Simulation summary

Compound, Space group, Functional, Remark, Magnetic moment per atom [μ_B/atom]
LiCaAlF6, P312, r²SCAN, -, 0.0
Sm2CrO6, C2/c, GGA-PBE, 4f moments left out, 0.0
CoGaV3Se8, R3m, r²SCAN, -, 0.4
Ca2H3Br, P-3m1, r2SCANh, -, 0.0
Sr3VO5, P4/mmm, r2SCAN+U+rVV10, the magnetic order is undecided, 0.1
KMo3Se3, P63/m, r²SCAN, -, 0.0
LiMn2Rh5Sb2, R3m, r²SCAN, -, 1.0
Ti2TaB6, R-3m, GGA-PBE, -, 0.0